{"formula": "bixbyite dysprosium sesquioxide", "case": "Pt on the Dy site, 24d site, 6-fold O coordination, mean distance 2.28 Å", "xc": "G₀W₀@r2SCAN + r2SCAN relaxation energies", "remark": "spin-orbit coupling matters here, and is left out; less sure for a partly filled d or f shell; a charge may not be stable; the host's gap may be too narrow; not converged with the cell's size; not checked against measurements", "transition level above valence band (+1/0) [eV]": 2.62, "transition level above valence band (0/-1) [eV]": 2.64}
{"formula": "alpha-quartz SiO2", "case": "Na-on-Si substitution (Na_Si)", "xc": "DFT-HSE06", "remark": "a charge may not be stable; the host's gap may be too narrow", "transition level above valence band (+1/0) [eV]": 2.91, "transition level below conduction band (+1/0) [eV]": 4.91, "transition level above valence band (0/-1) [eV]": 2.94, "transition level below conduction band (0/-1) [eV]": 4.88}
{"formula": "GaAlSb2", "sg": "P-4m2, No. 115", "case": "B in an interstitial position (B_i), ordered phase of the alloy", "xc": "r2SCAN+rVV10 with HSE06 band edges", "remark": "a lower state may be missing; the guest may have taken a host atom's site; spin-orbit coupling matters here, and is left out", "transition level above valence band (+1/-1) [eV]": 0.78, "transition level below conduction band (+1/-1) [eV]": 0.31}
{"formula": "Y3Al5O12 garnet", "case": "K-on-Al substitution (K_Al), at the 16a Wyckoff position with 6 O nearest neighbours, average distance 1.92 Å", "xc": "r2SCAN with HSE06 band edges + a polaron self-interaction correction", "remark": "a lower state may be missing; the host's gap may be too narrow; the carriers probably lie mostly on the host's atoms", "transition level above valence band (-1/-2) [eV]": 2.18, "transition level below conduction band (-1/-2) [eV]": 4.07}